DFT results

## ZnGeTi2O6 [R3], biaxially strained by -3% in the (0001) plane
DFT-r2SCAN results
mean electron effective mass: 1.70 electron masses

## Ga5AlAs6 [P3m1], biaxially strained by -1.2% in the (0001) plane
PW91 results
mean electron effective mass: 0.05 electron masses

## ordered AlAs0.25Sb0.75 [Amm2]
DFT-PBE results
mean electron effective mass: 0.11 electron masses

## Mo4S7Se [P3m1], at 1 GPa
GLLB-SC results
mean electron effective mass: 0.63 electron masses

## ordered W0.5Mo0.5Te2 [P-6m2], at 6 GPa
DFT (LDA) results
mean electron effective mass: 0.36 electron masses

## AgBF4 [Cmcm]
RPBE results
mean electron effective mass: 0.68 electron masses

## ordered In0.5Sc0.25Al0.25N [I-42m]
vdW-DF-cx results
mean electron effective mass: 0.23 electron masses

## BaPt2Te3 [P41212]
DFT-PBE results
mean electron effective mass: 0.89 electron masses

## Ba3Sc2O6 [I4/mmm]
DFT (LDA) results
mean electron effective mass: 1.03 electron masses

## SnWO5 [I4mm]
DFT-PBEsol results
remark: doubtful
mean electron effective mass: 1.39 electron masses

## Pb2HfSnO6 [Pmm2]
TPSS results
mean electron effective mass: 0.42 electron masses

## La4N2Se3 [Pnnm], using the La4N2S3 cell parameters
DFT-PBE results
mean electron effective mass: 0.90 electron masses

## ScCu3In2O6 [C2/m], [010] axis strained uniaxially by +1%
DFT-PBEsol results
mean electron effective mass: 0.54 electron masses

## WS2 [P63/mmc]
GFN1-xTB (tight binding) results
remark: doubtful
mean electron effective mass: 0.87 electron masses

## Li3SrAlTe4 [P-43m], biaxially strained by -2% in the (001) plane
DFT-PBE results
mean electron effective mass: 0.32 electron masses

## ordered In0.25Ga0.75As [R3m], using the InGa3P4 cell parameters
DFT-PBE results
mean electron effective mass: 0.04 electron masses

## Al2AsSb [P-4m2]
DFT-PBEsol results
mean electron effective mass: 0.13 electron masses

## In2AlP2As [P3m1]
DFT-PBEsol results
mean electron effective mass: 0.06 electron masses

## ordered Ga0.5Al0.5N [Cm]
DFT-PBE results
mean electron effective mass: 0.24 electron masses

## ordered WS1.5Te0.5 [Imm2], [100] axis strained uniaxially by +0.5%
PBE+D3(BJ) results
mean electron effective mass: 0.43 electron masses

## LaTaN2O [Fmmm], [010] axis strained uniaxially by -2%
DFT-PBEsol results
mean electron effective mass: 0.34 electron masses

## ordered Hf0.75Zr0.25Se2 [C2/m], ε_biax = +2% in the (100) plane, all other strains zero
r2SCAN+D3(BJ) results
remark: doubtful
mean electron effective mass: 0.57 electron masses

## Ba2InNbO6 [P4/mmm], ε_biax = +3% in the (001) plane, all other strains zero
DFT-PBEsol results
remark: doubtful
mean electron effective mass: 0.47 electron masses

## ordered Cd0.75Zn0.25Se [Pm], [100] axis strained uniaxially by +1.6%
DFT-r2SCAN results
mean electron effective mass: 0.10 electron masses

## α-Rh2O3, biaxially strained by +1% in the (0001) plane
DFT-PBEsol results
mean electron effective mass: 2.29 electron masses

## SrSc2PbO6 [R32]
DFT-PBE results
mean electron effective mass: 0.31 electron masses

## LiNbO3-type ZnGeO3
DFT-r2SCAN results
mean electron effective mass: 0.25 electron masses

## Ba2PbTiO6 [Pmm2], [100] axis strained uniaxially by -1.2%
DFT-PBEsol results
mean electron effective mass: 0.29 electron masses

## KBr [Fm-3m], on the lattice of KCl
DFT-r2SCAN results
mean electron effective mass: 0.36 electron masses
experiment: unstrained KBr (Fm-3m): electron mass = 0.7 m_e (polaron mass, cyclotron resonance)

## TiSn2SiO8 [P3m1]
MS2 results
mean electron effective mass: 0.78 electron masses

## AgBP2S6, free-standing 2D crystal, biaxial strain ε∥ = +1.5%
r2SCAN+rVV10 results
mean electron effective mass: 0.66 electron masses

## Pb3CdSe2Te2 [R3m], sheared by +2.25% between the [11-20] and [1-100] axes
DFT-PBEsol results
remark: doubtful
mean electron effective mass: 0.18 electron masses